DFT results

Within DFT (r2SCAN), a freestanding 1.88 nm thick membrane with (101̄0) surface orientation, made of Ru in P6₃/mmc (16-atomic-layer slab, both surfaces Ru-terminated and cut 0.78 Å above the next layer, T = 300 K, transport along [12̄10], projected onto atomic spheres) (remark: magnetic here, unlike the bulk, perhaps spuriously; functionals differ widely on its moments) is found to have a G_layer/G_total (ballistic, layer 7 from the top) of 5.5 % and a G_layer/G_total (ballistic, layer 8 from the top) of 5.1 %.